First-principles data

Formula	Symmetry	Case	Theory	Remark	Result
Mg2(acetylenedicarboxylate)(terephthalate)(dabco)	-	-	our DFT code (PBE-D3)	-	NF3 binding strength 17.2 kJ mol⁻¹; CHF3 binding strength 37.2 kJ mol⁻¹; density 0.719 g/cm^3; limiting pore aperture 5.8 Å
RhOF	P21/c	-	r2SCAN meta-GGA	-	modulus of rigidity 63.7 GPa; tensile modulus 170 GPa
ZrK2Br2Cl4	P4/mnc	-	DD-r²SCANH with spin-orbit coupling	-	bandgap difference (lowest direct − fundamental, DD-r2SCANH) 0.00 eV
Al5CuTh3	P-62m	-	r2SCAN meta-GGA	-	density 7.18 g/cm^3; E_hull (compound itself excluded from the hull) 19 meV/atom; energy of cohesion 4.86 eV per atom; D(EF) 0.58 per eV per atom
layered perovskite TiLaNaO4	-	-	an optimally tuned hybrid (PBE-based)	-	tuned short-range exact-exchange mixing parameter 22.2 %; WF spread Ω for the orbital used to tune the hybrid 1.51 Å²
Sn in −2% strained Ge(001) in the presence of Cl (Δμ = −0.02 eV)	-	-	VASP (PBE)	-	surface free energy γs 0.186 J/m²; average surface stress f -0.0194 N/m; phase-boundary distance 0.60 eV; segregation energy E_seg -0.261 eV
HF in the presence of O=C(O)C(Cl)(Cl)Cl at 3000 Pa and 250 °C	-	-	PySCF (B3LYP, small basis)	the pressure is the additive's, beside 1,000 Pa of HF	helper saddle energy (nitride) -0.42 eV; proportion of the nitride etch rate attributable to the co-reactant 0.33; additive-assisted transition-state energy on oxide 0.03 eV; decimal logarithm of the rate of nitride etching in nm per minute -2.03; log10 of the selectivity ratio in favor of nitride 1.96
ordered Na2Mg0.5Hg0.5F4	P2/m	-	r²SCAN+rVV10	-	self-trapping energy EST of a hole 1.65 eV; position of the hole polaron level relative to the valence band edge 3.46 eV
cubic BN, doped with 10^19.5 cm⁻³ Be, grown at 1700 °C with anion share 1	-	-	our DFT code (r²SCAN)	an upper limit	log₁₀(compensating charge density/cm⁻³) 12
Ga2PSb structure under an imposed strain of −2%	-	-	DFT (PBEsol)	-	formation energy relative to the binaries 72.2 meV/atom
Zr6CrI12	R-3	-	r²SCAN+rVV10	-	total magnetic moment per atom 0.00 μB/atom
In2La5KN2	Pmma	-	DFT (PBE)	-	total magnetic moment per atom 0.00 μB/atom
Nb2NiAgSe6	R3m	-	r²SCAN+rVV10	-	density 6.75 g/cm^3; E_hull (compound itself excluded from the hull) 44 meV/atom; energy of cohesion 4.47 eV per atom; D(EF) 0.28 per eV per atom
Pt2K	Imma	treated as non-magnetic	r²SCAN+rVV10	-	V/N 21.1 Å3/atom
monoclinic Pb3P2O8 (100) surface	-	against: CdTe	r²SCAN+rVV10	-	semilocal IP 5.60 eV; χ (semilocal DFT) 1.62 eV
PbRbBr3	Pnma	-	r²SCAN+rVV10	-	total magnetic moment per atom 0.00 μB/atom